DFT results

* Mg2CoNi3 [P63/mmc], (10-10) surface: DFT (r2SCAN) work function 3.90 eV
* B2Co3Zn [P6/mmm]: DFT (r2SCAN) bulk modulus 228 GPa
* B2Ir5MnZr2 [P4/mbm]: DFT (r2SCAN) largest atomic moment 3.86 μB, magnetisation 0.00 T, size of the spin polarisation at Fermi level 0.00 %, lead of parallel spins over the best other order -33 meV per magnetic atom
* CdMg2O3 [C2/m]: hybrid DFT (HSE06) calculated band gap 3.65 eV
* Cs2Ir5O10 [Amm2]: DFT (r2SCAN) (remark: the magnetic order is undecided) largest atomic moment 0.29 μB, magnetisation 0.12 T, size of the spin polarisation at Fermi level 65 %, lead of parallel spins over the best other order 0.0 meV per magnetic atom
* Ag7ZnGa7MoTe4S12 [P1]: DFT (r2SCAN) formation energy -0.49 eV per atom
* PbPt2Sb [Pmmn]: DFT-PBEsol formation energy -0.33 eV per atom
* AlN2ScZr2(10-11) surface [P63/mmc]: DFT (r2SCAN) surface energy 1.72 J/m²
* CaN2W [P21/m]: hybrid DFT (HSE06) calculated band gap 0.00 eV
* AgCuGeSe4Zn [I-4]: hybrid DFT (HSE06) magnetic moment 0.00 μB per atom
* Ge2NdY [Pmn21]: DFT (r2SCAN) density 6.57 g/cm³, energy above competing phases 6 meV/atom, states at Fermi level 0.46 per eV per atom
* Ru14B9 [P63/mmc]: DFT (r2SCAN) density 10.05 g/cm³, energy above competing phases 39 meV/atom, cohesive energy 6.49 eV/atom, states at Fermi level 0.42 per eV per atom